| crystal | space group | system | theory | remark | result | experiment |
|---|---|---|---|---|---|---|
| ZnIn2Se4 | I-4 | (102) surface | r2SCAN+rVV10 | - | semilocal IP 6.25 eV; semi-local DFT electron affinity (EA) 4.77 eV | - |
| Cu2CaO3 | Pmmn, #59 | - | r2SCAN+rVV10 | - | V/N 11.9 A^3/atom | - |
| CuGeAsS | R3m, #160 | - | DFT-r2SCAN | - | shear modulus 40 GPa; Young's modulus E 102 GPa | - |
| Y4MgGa12 | Im-3m | - | r2SCAN+rVV10 | - | density 6.20 g cm⁻³; ΔE vs. competing phases 42 meV atom⁻¹; cohesion energy 3.82 eV per atom; N(E_F) 0.44 per eV per atom | - |
| Sr3Nb2O7 | I4/mmm | (001) surface | DFT-r2SCAN | - | WF 1.84 eV | - |
| AlZr3C2 MAX phase | - | - | r2SCAN+rVV10 | - | density 5.65 g cm⁻³; ΔE vs. competing phases 21 meV atom⁻¹; cohesion energy 7.05 eV per atom; N(E_F) 0.26 per eV per atom | density = 5.77 g/cm³ (theoretical density from lattice parameters) |
| Ir7GaMg8F48 | R-3, #148 | - | DFT-r2SCAN | the magnetic order is undecided | maximum local moment m_max 0.58 μ_B; volume magnetization μ_0M 0.12 T; magnitude of the spin polarisation P at the Fermi energy 100 %; energy change from FM to the most stable non-FM ordering 1 meV per magnetic atom | - |
| GaCd2CuTe4 | I-42m, #121 | - | HSE06+D3 | - | V/N 29.7 A^3/atom | - |
| lead tetraborate | Pmn21, #31 | neutral O-site vacancy, O-rich conditions | DFT-r2SCAN | - | energy of formation 6.18 eV | - |
| Al5Cu7Mg | Imm2, #44 | - | DFT-r2SCAN | - | ΔE_f -0.20 eV per atom | - |
| InZn3AgS5 | P1, #1 | Na interstitial defect | r2SCAN, against HSE06's band edges | - | acceptor ionization energy 2.40 eV | - |
| Nb2CF2 | P-3m1, #164 | - | DFT-r2SCAN | - | computed band gap 0.00 eV | - |
| stannite-type GaZn2CuS4 | - | - | DFT-HSE06 | - | computed band gap 2.68 eV | - |
| Heusler MnCo2Si | - | (110) surface plane, slab: large | RPBE | - | chlorine adsorption energy calculated with the RPBE functional -1.472 eV | - |
| GaInTe3 | Cc, #9 | (010) surface plane, slab: large | the study of adsorption in HSE06 (starting from r2SCAN's structures) | - | HSE06 adsorption energy of CO -0.25 eV | - |
| Ba2CN2F2 | P-3m1, #164 | (01-11) surface plane | DFT-r2SCAN | - | E_surf 0.31 J/m² | - |
| Zn4Rh2Li3 | P-3m1, #164 | neutral Zn-site vacancy, Zn-rich conditions | DFT-r2SCAN | - | energy of formation 1.57 eV | - |
| SrO3 | Aea2, #41 | - | DFT-HSE06 | - | computed band gap 4.48 eV | - |
| HgZn3O4 | Pmn21 | - | DFT-r2SCAN | - | V/N 13.1 A^3/atom | - |
| ZrIrSn | P-62m | - | DFT-r2SCAN | - | density 11.54 g cm⁻³; ΔE vs. competing phases 18 meV atom⁻¹; cohesion energy 6.14 eV per atom; N(E_F) 0.15 per eV per atom | - |
| LaAu6Ga4 | P-6m2 | - | DFT-r2SCAN | - | density 12.92 g cm⁻³; ΔE vs. competing phases 9 meV atom⁻¹; cohesion energy 3.69 eV per atom; N(E_F) 0.35 per eV per atom | - |
| Zr5SiSb3 | P63/mcm, #193 | (0001) surface plane | DFT-r2SCAN | - | E_surf 1.42 J/m² | - |
| K2SiSeS2 | C2/m, #12 | - | r2SCAN+rVV10 | - | ΔE_f -1.25 eV per atom | - |
| Pd3Mg2Tm3 | P63/mcm, #193 | (10-10) surface plane | RPA, on RPBE's structures | - | adsorption energy ΔE_ads of H at the random-phase approximation (RPA) level -0.62 eV; CO adsorption energy (RPA) -1.88 eV; atomic hydrogen adsorption energy minus CO adsorption energy within the random-phase approximation (RPA) 1.26 eV | - |
| K2CuP | Cmcm | - | an optimally tuned hybrid (PBE-based, with a spin-orbit correction) | - | computed lowest direct band gap minus fundamental band gap from the optimally tuned hybrid 0.12 eV | - |
| hexagonal cadmium sulphide | - | - | r2SCAN+rVV10 | - | computed band gap 1.61 eV | band gap = 2.42 eV (hexagonal) |
| SnCd3Ag4 | Pmma, #51 | (100) surface plane | the study of adsorption in the RPA (on RPBE's orbitals and structures) | - | RPA energy of atop CO relative to its most stable non-atop site 0.09 eV | - |
| CrScTeO6 | P-31c, #163 | - | r2SCAN+U, Reuss's bound at 300 K | - | bulk modulus at 300 K (Reuss average, r2SCAN+U) 167.1 GPa | - |
| BiNi2Y5 | I4/mcm, #140 | - | r2SCAN+rVV10 | - | shear modulus 23 GPa; Young's modulus E 62 GPa | - |
| Mg3Ni2Si2 | Pbcm | - | DFT-r2SCAN | - | ΔE_f -0.39 eV per atom | - |
| Al4GeC4 | P63mc, #186 | - | DFT-r2SCAN | - | density 3.64 g cm⁻³; ΔE vs. competing phases 121 meV atom⁻¹; cohesion energy 5.47 eV per atom | - |
| ZrHf2As | P42/n, #86 | (110) surface plane | RPBE | - | nitrogen adsorption energy calculated with the RPBE functional -1.91 eV | - |